DFT results

hybrid DFT (HSE06) run on monoclinic HfO2 in P21/c, S on O's site next to Sn on Hf's site (remark: the host may rearrange around S_O–Sn_Hf(+6); S_O–Sn_Hf(+6) may not be converged; a level of S_O–Sn_Hf may be missing) finished: metastable (5+/6+) defect level above the top of the valence band = 1.66 eV, metastable (5+/6+) defect level below the bottom of the conduction band = 4.02 eV